Calculated properties

[DFT-PBEsol] MnPdO4 [P21/c], neutral Mn-on-Pd antisite, 36-atom cell (remark: doubtful: it relaxed to a cell whose proportions differ from the given one's by over 8%): net magnetic moment of the simulation cell (spin only) = 2.979 μ_B, maximum spin magnetic moment on a single atom = 2.345 μ_B
[r²SCAN+rVV10] h-gallium telluride, Cu substituting for Te, 1 in 16: substitution energy E_sub = 3.02 eV